DD-PBE0 on HSE06 geometries predicts that As on Si's site next to interstitial F in diamond cubic Si (Fd-3m) (charge +1, spin 1/2, about Cs symmetry) (remark: this charge is never the stable one; probably depends on the cell's size) has a sum of As atomic spin populations of 0.04 electrons, a sum of F atomic spin populations of 0.02 electrons and a sum of Si atomic spin populations of 0.93 electrons.
r²SCAN+SOC gives CsCl-type AuCd (geometry optimized at the r²SCAN level) (remark: the lattice has imaginary phonons at 295 K in one or more functionals) a ρ₀λ product (constant mean free path approximation) of 9.39 ×10⁻¹⁶ Ω m².
rev-vdW-DF2 on r²SCAN+rVV10 geometries gives the reaction Si-O + HF → Si-F + H-O of one molecule with one Si-O bond in a-Al₂SiO₅ (at one 1.57 Å bond of the attacked SiO4 unit, selected for low transition-state energy, the leaving O bridging 1 Si and 1 Al at an angle of 121°) (remark: barely checked against measurements; a learned potential made the glass; other bonds change too; probably about 0.2 eV too low, to judge by coupled cluster on molecules; the search is unsure in glasses with a metal; the attacked bond doesn't fully break) an energy of the transition state with respect to the separated reactants (free molecule and glass) of -0.09 eV and an energy barrier relative to the most stable pre-reaction complex at the bond of 0.08 eV.
ωB97M-V without VV10//ωB97X-D3(BJ) gives gaseous Ga(tBu) (name: (tert-butyl)gallium) (remark: not checked against measurements) a mean static electronic polarizability ⟨α⟩ of 13.9 Å3.
r²SCAN + Boltzmann transport gives MgPd₅P (P4/mmm) (remark: this method missed its lab check) an electron mean free path λ along a at 295 K, from the ρλ product and the phonon-limited resistivity of 17.2 nm, a phonon-limited electron mean free path at 295 K along the c axis, calculated as ρλ divided by the phonon-limited resistivity of 16.1 nm, a λ_e along a (current-weighted, T = 295 K) of 19.0 nm and a current-weighted electron mean free path along the c axis at 295 K of 17.2 nm.
PBEsol ΔSCF on r²SCAN+rVV10 geometries predicts that a Si atom (in C2H6ClSi; bonded to 2 C and Cl, and to N of the surface) of reacted SiMe3Cl (split into C2H6ClSi (on Ga and N) and CH3 (on Ga)) on clean (10-10)-oriented GaN surface (areal coverage of 1.01 per square nanometer) (remark: its lab check passed, but had no case like this; other products may be lower) has a Si 2p3/2 BE (vs. E_vac of the adsorbate-free surface, one-point calibration to experiment) of 106.68 eV.
hybrid DFT (HSE06) gives a Si vacancy defect near the (001) Si/Si₃N₄ interface (5.5 Å into the Si from interface 2, at a site bonded to 4 Si) (remark: one site in one model) a M_tot (spin) for charge state 0 of 0.00 μ_B and a shortest Si-Si distance across the vacancy in charge state 0 of 2.65 Å.
r²SCAN+rVV10 + harmonic transition-state theory on rescaled rev-vdW-DF2 geometries and vibrations predicts that inward H diffusion at Cu(111) (the most weakly bound atom of an adsorbed layer of 15.8 H atoms/nm² (8 per cell), with the others left on the surface, from its most stable site on the surface to that up to 2.15 Å deep, no tunneling) (remark: not checked against measurements) has a log10 k (k in s⁻¹) at 200 °C of 7.3, a log10 k (k in s⁻¹) at 300 °C of 8.3 and a log10 k (k in s⁻¹) at 400 °C of 9.1.
transition-state theory on optB88-vdW//r²SCAN+rVV10 predicts that MoCl5 adsorbed on a full inhibitor layer of acetic acid (bound by AcOH → C2H3O2* + ½ H2; 7.6 per nm²), less one molecule per cell, on clean Ru(0001) surface (supercell area of 1.57 nm²) (remark: not checked against measurements; the adsorbed precursor is ionized, so this holds only at about one per cell; with estimated vibrations) has a molecular desorption activation energy from the local Arrhenius slope at 400 °C of 1.58 eV, a base-10 logarithm of the rate constant for desorption of the intact molecule in s⁻¹ at 250 °C of 1.6, a base-10 logarithm of the rate constant for desorption of the intact molecule in s⁻¹ at 400 °C of 5.0 and a base-10 logarithm of the rate constant for desorption of the intact molecule in s⁻¹ at 550 °C of 7.1.
HSE06 on r²SCAN geometries predicts that an In atom (with a share of the trapped electrons; neighbours O at 2.17, 2.18, 2.18 and 2.24 Å; nearest metal Ga at 2.62 Å; 3.84 Å from the defect) at interstitial H (charge -1; as a hydroxyl; nearest metals Ga at 2.6 Å, Ga at 2.7 Å, Zn at 2.8 Å, In at 2.9 Å and In at 3.0 Å) in low-density amorphous InGaZnO₄ (5.53 g/cm³) (remark: such values missed their lab check, which had only other elements; a learned potential made the glass; metals trap two of the electrons, and in HSE06 such forms are almost never as stable as charge +1; includes a lasting rearrangement of the glass; the sign means little, as η is near 1) has a QCC C_Q for In-115 of -256 MHz and a η (EFG) of 0.98.
RPBE on rescaled rev-vdW-DF2 geometries predicts that a single Cu-for-Mo substitution 5.0 Å under the terminating Si plane of tetragonal MoSi₂(112) (remark: the same calculation in rev-vdW-DF2 missed its lab check on pure metals) has a substitution energy of Cu for Mo relative to bulk Cu and bulk Mo of 2.83 eV.
DFT (r2SCAN) predicts that Ru diffusing by the vacancy mechanism in copper dialuminide (I4/mcm) (substituting for Al, as a complex with a vacant Al site) has a Bader charge on Ru at the saddle point of -3.22 e, a μ(Ru) at the transition state of 0.0 μ_B, a relaxation volume ΔV_rel at the transition state of 2.0 Å3, a minimum Ru-Cu distance at the transition state of 2.45 Å and a minimum Ru-Al distance at the transition state of 2.46 Å.